Calculated properties

compound  space group  system  functional  remark  result
an O vacancy with added H near the interface of amorphous Al2O3 on β-Ga2O3(-201)  -  1.1 Å into the amorphous Al2O3 from interface 1  HISS  one site in one model; a lower structure may be missing; the passivant doesn't stay bonded at the defect; a nearby site is lower; a lower state of another sort isn't counted; not checked against measurements  binding energy (positive if bound) relative to a free H atom (Fermi level at the VBM of β-Ga2O3) 6.16 eV; binding energy (positive if bound) relative to a free H atom (Fermi level at mid-gap of β-Ga2O3) 3.48 eV
180° domain wall on the (10-10) plane in wurtzite AgI  -  IDB* running along the zigzag direction  PBEsol  not checked against measurements  domain-wall energy 3.3 mJ/m²; energy barrier for domain-wall motion by one step, per unit area 84.3 mJ/m²; ΔP across the domain wall 44.3 μC cm⁻²
wurtzite AlN  P63mc  interstitial C, charge +2, atom: Al with 4 N at 1.87 to 2.18 Å, 1 C at 1.92 Å and 3 Al at 2.63 to 2.64 Å, 1.9 Å from the defect  PBEsol ΔSCF on r2SCAN geometries  such values missed their lab check, which had only other elements  binding-energy shift of the Al 2p photoemission peak from its position in the defect-free material 1.01 eV
a-Ga-Zn-O (cation ratio Ga:Zn = 1:2)  -  O atom (bonded to 1 Ga and 3 Zn; 3.08 Å from the defect) at interstitial H (charge -1; as H on metal; nearest metals Zn at 1.6 Å, Zn at 1.8 Å, Zn at 2.8 Å, Zn at 3.2 Å and Ga at 3.3 Å)  HSE06 on r2SCAN geometries  such values missed their lab check; a learned potential made the glass; usually not the lowest form at this charge; includes a lasting rearrangement of the glass  C_Q (e²qQ/h) of ¹⁷O -3.27 MHz